Within r²SCAN+rVV10 on r²SCAN geometries, an extra Co atom in silicon-rich hydrogenated amorphous silicon nitride (SiN:H) with 13% H (mean over cells' lowest sites) (remark: not checked against measurements; the glass is a bond-switching model; charge or spin leaves the guest in some cells; inside a band) is found to have a transition level above valence band (+2/+1) of -0.38 eV.

Zn on Si's site near the interface of pseudomorphic Si0.75Ge0.25 on Si(001) (Δz = 2.0 Å into Si from interface 1, site with coordination 4 (all Si)) was studied in HSE06 hybrid DFT (remark: one site in one model; one charge is only metastable; a charge may be bound only by the small cell; this method missed its lab check), where its transition level above valence band of Si0.75Ge0.25 (+1/0) equals -0.20 eV, its transition level below conduction band of Si0.75Ge0.25 (+1/0) equals 1.12 eV, its transition level above valence band of Si (+1/0) equals 0.06 eV and its transition level below conduction band of Si (+1/0) equals 1.07 eV.

Within LC-ωPBE-D3(BJ)/SMD//B3LYP-D4, the aqueous cleavage of the Ga-P bond of Ga(OH)2(H2O)-PH2 (a cluster model of GaP) by water (6 further explicit waters, in pure water, hydrolysis) (remark: this method missed its lab check; in ωB97M-V/SMD it lies below a neighboring minimum, so is no barrier from that side; includes the metal's uptake of water; the metal may hold too few waters) is found to have a Gibbs energy of the second transition state relative to the separated reactants (Ga-P breaks, 25 °C) of -8.0 kJ/mol.

Within r2SCAN meta-GGA, cubic Ag (Fm-3m, #225) (sheared along [-1-12] on (111), cell otherwise free to relax) is found to have a stiffness of the softest long-wavelength acoustic wave (at 7% shear strain) of 6.5 GPa and a stiffness of the softest long-wavelength acoustic wave (at 10.5% shear strain) of 3.0 GPa.

Na diffusing by the vacancy mechanism in cubic ScAl (Pm-3m, #221) (replacing aluminum, with an aluminum-site vacancy as its partner) was studied in optB86b-vdW on r²SCAN geometries (remark: not checked against measurements; the whole cell distorts, so it may depend on the cell's size; an upper bound; activation energies built on it missed their lab check), where its migration barrier (in all three dimensions) equals 2.62 eV and its top of the highest hop in which the guest moves (above the lowest guest-vacancy pair) equals 1.18 eV.

Interstitial W in HfZrO4 (P-1) (an ordered alloy) was studied in DD-RSH-CAM (remark: a lower state may be missing; this method missed its lab check), where its lowest stable charge equals -2 e.

Within r2SCAN meta-GGA, an O atom (bonded to 1 Ga and 2 Zn; 2.71 Å from the defect) at an O vacancy with one H 2.3 Å away (charge -1; as H on metal; the missing O was bonded to 2 Ga and 1 Zn; the metals nearest to the vacant site are Ga at 1.6 Å, Ga at 1.8 Å, Zn at 2.5 Å, Zn at 2.9 Å and Zn at 3.3 Å) in amorphous Ga-Zn mixed oxide with a molar Ga-to-Zn ratio of 1:5 (remark: such values missed their lab check; a learned potential made the glass; metals trap two of the electrons, and in HSE06 such forms are almost never as stable as charge +1) is found to have a quadrupole coupling C_Q of ¹⁷O of 5.47 MHz and a field-gradient asymmetry η of 0.48.

Within ωB97M-V/SMD//B3LYP-D4, HF2⁻ attack on a SiF3-OSiH3 cluster representing SiO2 with Si–O bond rupture in aqueous medium (associative pathway, 3 additional explicit waters, etchant concentration 1 mol/L) (remark: this method missed its lab check) is found to have a Gibbs energy of the first transition state relative to the separated reactants (Si-F forms and H transfer, 25 °C) of 16.4 kJ/mol.